Simulation summary

## PbSn4S5 (I4, #79), (100)-oriented surface, thickness t = 18.3 Å
AM05 results
remark: doubtful: it includes the strain energy of another functional's geometry
γ_surf: 0.29 J/m2

## Fe3Sn (Pm-3m, #221), (111)-oriented surface, thickness t = 6.5 Å
DFT (PBEsol) results
work function Φ: 4.60 eV